DFT results

r²SCAN+D3(BJ) run on Pt2SSe3 in Cm, at 6 GPa finished: DOS near E_F (about ±0.2 eV) = 0.175 states/eV per atom
GGA-PBEsol run on rhombohedral Ba2PtAl2 in No. 166 finished: DOS near E_F (about ±0.2 eV) = 1.011 states/eV per atom, stiffness matrix element C11 = 86.87 GPa, stiffness matrix element C12 = 33.42 GPa, stiffness matrix element C13 = 3.68 GPa, stiffness matrix element C33 = 28.71 GPa, stiffness matrix element C44 = -7.49 GPa
optB88-vdW run on CaPt3Al2 in P6/mmm finished: DOS near E_F (about ±0.2 eV) = 0.272 states/eV per atom, G_Hill = 71.50 GPa, Young's modulus (Voigt–Reuss–Hill average) = 182.5 GPa, stiffness matrix element C11 = 229.9 GPa, stiffness matrix element C12 = 72.08 GPa, stiffness matrix element C13 = 85.95 GPa
BEEF-vdW run on cubic Sc3FeO in No. 221 finished: DOS near E_F (about ±0.2 eV) = 1.045 states/eV per atom, spin polarization around the Fermi energy = 22.96 %, maximum atom-resolved spin moment = 2.418 Bohr magnetons